First-principles data

[DD-PBE0 on HSE06 geometries] bixbyite In2O3, gold dopant on an indium site, charge +1, spin 1/2, on the In site with 6 O at a mean 2.18 Å, about Ci symmetry, nucleus: Au with 6 O at 2.03 to 2.27 Å, part of the defect and with the most spin (remark: this charge is never the stable one): spin density integrated over the atom's Voronoi cell = 0.380 electrons
[transition-state theory on RPBE//r²SCAN+rVV10] α-cristobalite SiO2(101) surface with 4.9 single silanol groups/nm², reaction O-AlMe2* + iPrOH → O-AlMe(OiPr)* + CH4 (co-reactant's ligand exchange; following O-H* + AlMe3 → O-AlMe2* + CH4; the grafted Al is bonded to one O and one OH of the surface), 1.63 nm² cell (remark: r2SCAN+rVV10 missed its lab check on barriers): log10 of the rate constant (s⁻¹) for reaction from the adsorbed state at 100 °C = 4.2, log10 of the rate constant (s⁻¹) for reaction from the adsorbed state at 200 °C = 6.0, log10 of the rate constant (s⁻¹) for reaction from the adsorbed state at 300 °C = 7.2, log10 of the rate constant (s⁻¹) for reaction from the adsorbed state at 400 °C = 8.0